Simulation summary

Compound; Case; Functional; Remark; Result
reaction AlH2(Cp)* → AlH2* + (Cp)* on Al-terminated NiAl(100); -; harmonic transition-state theory on rev-vdW-DF2; "this method missed its lab check on barriers; an adsorbate's ring lies on the surface, and has nearly left its metal; the barrier may be far too high, as the top wasn't joined to the reactant; no saddle, as the path falls straight to the products"; "log10 of the forward rate constant in s⁻¹ (200 °C) 8.9; log10 of the forward rate constant in s⁻¹ (300 °C) 9.8; log10 of the forward rate constant in s⁻¹ (400 °C) 10.4"
the reaction Rh(acac)(cod)* → Rh(cyclo[CH2CH2CHCHCH2CHCHCH])(acac)* + H* on Rh(111) precovered with 23.5 B per nm²; 1.57 nm² cell, acac: acetylacetonate, cod: 1,5-cyclooctadiene; harmonic transition-state theory on r²SCAN+rVV10//rev-vdW-DF2; "the same calculation in rev-vdW-DF2 missed its lab check on clean surfaces' barriers; the surface itself rearranges; an adsorbed state may be short-lived; the layer has a lower arrangement that the search missed; the search may have missed a lower arrangement of the layer; the slab's lower magnetic state isn't used; may be too fast, as any rise to the separated fragments isn't counted"; "log10 of the forward rate constant in s⁻¹ (200 °C) -5.7; log10 of the forward rate constant in s⁻¹ (300 °C) -2.5; log10 of the forward rate constant in s⁻¹ (400 °C) -0.1"
decomposition of surface-bound H2O to surface-bound OH and H on Ru(0001) with 6.9 coadsorbed Cl atoms per nm²; 1.02 nm² cell; harmonic transition-state theory on optB88-vdW//rev-vdW-DF2; the same calculation in rev-vdW-DF2 missed its lab check on clean surfaces' barriers; "log10 of the forward rate constant in s⁻¹ (200 °C) 0.6; log10 of the forward rate constant in s⁻¹ (300 °C) 2.9; log10 of the forward rate constant in s⁻¹ (400 °C) 4.5; log10 of the backward rate constant in s⁻¹ (300 °C, per site at unit coverages) 7.9; log10 of the reaction probability per collision from the gas (300 °C, if the layer doesn't block it) -7.6"
TiF4(ads) → TiF3(ads) + F(ads) on C54-TiSi2(131) (Si/Ti termination, a < b < c); -; harmonic transition-state theory on optB88-vdW//rev-vdW-DF2; "the same calculation in rev-vdW-DF2 missed its lab check on barriers; the barrier may be too low, as DFT didn't follow the whole path"; "log10 of the forward rate constant in s⁻¹ (200 °C) 9.6; log10 of the forward rate constant in s⁻¹ (300 °C) 10.2; log10 of the forward rate constant in s⁻¹ (400 °C) 10.6; log10 of the backward rate constant in s⁻¹ (300 °C, per site at unit coverages) 2.3; log10 of the reaction probability per collision from the gas (300 °C) 0.0"
the reaction Ti(CH3CH(CH3)O)4* → Ti(CH3CH(CH2)O)(CH3CH(CH3)O)3* + H* on Si/Ti-terminated Ti5Si3(0001); -; harmonic transition-state theory on r²SCAN+rVV10//rev-vdW-DF2; "the same calculation in rev-vdW-DF2 missed its lab check on barriers; run without spin, with rev-vdW-DF2's change with spin added; the program warned about an electronic state"; "log10 of the forward rate constant in s⁻¹ (200 °C) 4.8; log10 of the forward rate constant in s⁻¹ (300 °C) 6.2; log10 of the forward rate constant in s⁻¹ (400 °C) 7.1; log10 of the backward rate constant in s⁻¹ (300 °C, per site at unit coverages) -5.9; log10 of the reaction probability per collision from the gas (300 °C) 0.0"
reaction Ru(tmm)(CO)3* → Ru(CH2C(CH)CH2)(CO)3* + H* on Al-terminated RuAl(100) precovered with 22.3 Ru per nm²; 1.61 nm² cell, tmm: trimethylenemethane; harmonic transition-state theory on RPBE//rev-vdW-DF2; "an adsorbed state may be short-lived; it may split as it lands; the program warned about an electronic state; the search may have missed a lower arrangement of the layer; may be too fast, as any rise to the separated fragments isn't counted"; "log10 of the forward rate constant in s⁻¹ (200 °C) 7.7; log10 of the forward rate constant in s⁻¹ (300 °C) 8.7; log10 of the forward rate constant in s⁻¹ (400 °C) 9.3"
the reaction SiH3Cl* → SiH3* + Cl* on Ru/Si-terminated CsCl-type RuSi(110) precovered with 6.2 CO per nm²; 0.97 nm² cell; harmonic transition-state theory on rev-vdW-DF2; "this method missed its lab check on clean surfaces' barriers; it may split as it lands"; "log10 of the forward rate constant in s⁻¹ (200 °C) 3.9; log10 of the forward rate constant in s⁻¹ (300 °C) 5.4; log10 of the forward rate constant in s⁻¹ (400 °C) 6.4"
decomposition of surface-bound N2O to surface-bound NO and N on Mo(110) with 1.8 coadsorbed CH2CHCHCH2 per nm²; 1.12 nm² cell; harmonic transition-state theory on RPBE//rev-vdW-DF2; "the layer rearranges into a higher form than its reference, and a lower one may exist; an adsorbed state may be short-lived; it may split as it lands; the layer has a lower arrangement that the search missed"; "log10 of the forward rate constant in s⁻¹ (200 °C) 8.7; log10 of the forward rate constant in s⁻¹ (300 °C) 9.5; log10 of the forward rate constant in s⁻¹ (400 °C) 10.0"
decomposition step of surface-bound cyclic CCCH2CH2CCCH2CH2 to cyclic CCCH2CH2CCCH2CH plus adsorbed H on Ir(100); -; harmonic transition-state theory on RPBE//rev-vdW-DF2; -; "log10 of the forward rate constant in s⁻¹ (200 °C) 5.4; log10 of the forward rate constant in s⁻¹ (300 °C) 6.8; log10 of the forward rate constant in s⁻¹ (400 °C) 7.8; log10 of the backward rate constant in s⁻¹ (300 °C, per site at unit coverages) 4.9"
reaction cod* → cyclo[CCH2CH2CHCHCH2CH2CH]* + H* on Al/Cu-terminated θ-CuAl2(101); cod: 1,5-cyclooctadiene; harmonic transition-state theory on rev-vdW-DF2; this method missed its lab check on barriers; "log10 of the forward rate constant in s⁻¹ (200 °C) 2.2; log10 of the forward rate constant in s⁻¹ (300 °C) 3.9; log10 of the forward rate constant in s⁻¹ (400 °C) 5.0; log10 of the backward rate constant in s⁻¹ (300 °C, per site at unit coverages) 2.7; log10 of the reaction probability per collision from the gas (300 °C) -7.1"
SiH3–H bond-breaking step SiH4* → SiH3* + H* on Si-terminated CoSi2(111) with 3.4 acac nm⁻² preadsorbed; 1.49 nm² cell, acac: acetylacetonate; harmonic transition-state theory on optB88-vdW//rev-vdW-DF2; "the same calculation in rev-vdW-DF2 missed its lab check on clean surfaces' barriers; the surface itself rearranges; the layer rearranges into a lower form than its reference; the layer has a lower arrangement that the search missed; counts from the reactant's rearranged layer; the top may be too high, as its layer is in a higher form than the reactant's"; "log10 of the forward rate constant in s⁻¹ (200 °C) -2.7; log10 of the forward rate constant in s⁻¹ (300 °C) -0.5; log10 of the forward rate constant in s⁻¹ (400 °C) 1.1"
reaction Hf(N(CH3)2)Cp(NH)* + H* → HfCp(NH)* + HN(CH3)2* on Hf/N-terminated HfN(100); -; harmonic transition-state theory on rev-vdW-DF2; "this method missed its lab check on barriers; a lower minimum lies just before the saddle"; "log10 of the forward rate constant in s⁻¹ (200 °C, per site at unit coverages) -6.7; log10 of the forward rate constant in s⁻¹ (300 °C, per site at unit coverages) -3.2; log10 of the forward rate constant in s⁻¹ (400 °C, per site at unit coverages) -0.7"
the reaction Al(N(CH3)2)(Me-amd)* → Al(Me-amd)* + N(CH3)2* on Al-terminated Ni2Al3(10-11); Me-amd: N,N'-dimethylacetamidinate; harmonic transition-state theory on RPBE//rev-vdW-DF2; -; "log10 of the forward rate constant in s⁻¹ (200 °C) 2.9; log10 of the forward rate constant in s⁻¹ (300 °C) 4.5; log10 of the forward rate constant in s⁻¹ (400 °C) 5.7; log10 of the backward rate constant in s⁻¹ (300 °C, per site at unit coverages) 6.3"
SiH2I2* dissociation to SiH2I* + I* on the (100) face of Ni-terminated δ-Ni2Si, axes chosen so that b < a < c, carrying 5.7 Cl per nm²; 1.05 nm² cell; harmonic transition-state theory on rev-vdW-DF2; "this method missed its lab check on clean surfaces' barriers; an adsorbed state may be short-lived; it may split as it lands"; "log10 of the forward rate constant in s⁻¹ (200 °C) 9.5; log10 of the forward rate constant in s⁻¹ (300 °C) 10.0; log10 of the forward rate constant in s⁻¹ (400 °C) 10.3"
reaction NiCp(NO)* → Ni(Cp)* + NO* on Ni/Si-terminated NiSi(111) precovered with 7.8 Ni per nm²; 1.16 nm² cell; harmonic transition-state theory on optB88-vdW//rev-vdW-DF2; "the same calculation in rev-vdW-DF2 missed its lab check on clean surfaces' barriers; may be too fast, as any rise to the separated fragments isn't counted"; "log10 of the forward rate constant in s⁻¹ (200 °C) 8.3; log10 of the forward rate constant in s⁻¹ (300 °C) 9.1; log10 of the forward rate constant in s⁻¹ (400 °C) 9.6; log10 of the reaction probability per collision from the gas (300 °C) 0.0"
surface reaction SiH2F2* → SiHF2* + H* over ZrSi2(021), Si-terminated, axes c < a < b; -; harmonic transition-state theory on RPBE//rev-vdW-DF2; "DFT didn't follow the whole path; the reactant is unbound in this method, so this means little"; "log10 of the forward rate constant in s⁻¹ (200 °C) 9.2; log10 of the forward rate constant in s⁻¹ (300 °C) 9.7; log10 of the forward rate constant in s⁻¹ (400 °C) 10.0"
the reaction Si2H6* → 2 SiH3* on Si-terminated IrSi(011) (axes b < a < c) precovered with 7.6 Si per nm²; 1.57 nm² cell; harmonic transition-state theory on RPBE//rev-vdW-DF2; the reactant is unbound in this method, so this means little; "log10 of the forward rate constant in s⁻¹ (200 °C) 4.0; log10 of the forward rate constant in s⁻¹ (300 °C) 5.3; log10 of the forward rate constant in s⁻¹ (400 °C) 6.3"
Mo–ligand bond breaking in Mo(N(CH3)2)3* to form Mo(N(CH3)2)2* and N(CH3)2* on the Si-terminated Mo5Si3(110) slab; -; harmonic transition-state theory on RPBE//rev-vdW-DF2; -; "log10 of the forward rate constant in s⁻¹ (200 °C) 13.0; log10 of the forward rate constant in s⁻¹ (300 °C) 13.1; log10 of the forward rate constant in s⁻¹ (400 °C) 13.1; log10 of the backward rate constant in s⁻¹ (300 °C, per site at unit coverages) -0.6"
Si3H8* → SiH3SiHSiH3* + H* on the Si-terminated tetragonal MoSi2(112) surface with 4.0 N(CH3)2/nm² preadsorbed; 1.24 nm² cell; harmonic transition-state theory on rev-vdW-DF2; this method missed its lab check on clean surfaces' barriers; "log10 of the forward rate constant in s⁻¹ (200 °C) -0.3; log10 of the forward rate constant in s⁻¹ (300 °C) 1.7; log10 of the forward rate constant in s⁻¹ (400 °C) 3.1; log10 of the backward rate constant in s⁻¹ (300 °C, per site at unit coverages) 3.2; log10 of the reaction probability per collision from the gas (300 °C, if the layer doesn't block it) -11.6"
Al(N(CH3)2)F* → AlF* + N(CH3)2* on the Al-terminated D0_23-ZrAl3(110) surface; -; harmonic transition-state theory on rev-vdW-DF2; this method missed its lab check on barriers; "log10 of the forward rate constant in s⁻¹ (200 °C) 4.4; log10 of the forward rate constant in s⁻¹ (300 °C) 6.0; log10 of the forward rate constant in s⁻¹ (400 °C) 7.1; log10 of the backward rate constant in s⁻¹ (300 °C, per site at unit coverages) 7.0"
elementary step RhCl(CO)2* → RhCl(CO)* + CO* on RhAl(110) (Al/Rh termination) precovered with 11.9 H per nm²; 1.01 nm² cell; harmonic transition-state theory on RPBE//rev-vdW-DF2; "the saddle has no imaginary mode on a rigid slab; may be too fast, as any rise to the separated fragments isn't counted"; "log10 of the forward rate constant in s⁻¹ (200 °C) 3.7; log10 of the forward rate constant in s⁻¹ (300 °C) 5.4; log10 of the forward rate constant in s⁻¹ (400 °C) 6.5; log10 of the reaction probability per collision from the gas (300 °C, if the layer doesn't block it) 0.0"
dissociation of adsorbed SiF2CH3 into adsorbed SiFCH3 and F on Pt(111); -; harmonic transition-state theory on rev-vdW-DF2; this method missed its lab check on barriers; "log10 of the forward rate constant in s⁻¹ (200 °C) -4.2; log10 of the forward rate constant in s⁻¹ (300 °C) -1.2; log10 of the forward rate constant in s⁻¹ (400 °C) 0.9; log10 of the backward rate constant in s⁻¹ (300 °C, per site at unit coverages) 11.3"
reaction Ti(CH3)(NH2)Cp2* → Ti(CH3)Cp2* + NH2* on N/Ti-terminated TiN(100); -; harmonic transition-state theory on optB88-vdW//rev-vdW-DF2; "the same calculation in rev-vdW-DF2 missed its lab check on barriers; the barrier may be too low, as DFT didn't follow the whole path"; "log10 of the forward rate constant in s⁻¹ (200 °C) 2.1; log10 of the forward rate constant in s⁻¹ (300 °C) 4.2; log10 of the forward rate constant in s⁻¹ (400 °C) 5.7; log10 of the backward rate constant in s⁻¹ (300 °C, per site at unit coverages) 2.8"
elementary step SiHCl3* → SiCl3* + H* on Mo3Si(110) (Si termination) with PF3 pre-adsorbed at 3.7 per nm²; 1.35 nm² cell; harmonic transition-state theory on r²SCAN+rVV10//rev-vdW-DF2; "the same calculation in rev-vdW-DF2 missed its lab check on clean surfaces' barriers; may be too fast, as any rise to the separated fragments isn't counted"; "log10 of the forward rate constant in s⁻¹ (200 °C) 7.2; log10 of the forward rate constant in s⁻¹ (300 °C) 8.0; log10 of the forward rate constant in s⁻¹ (400 °C) 8.6"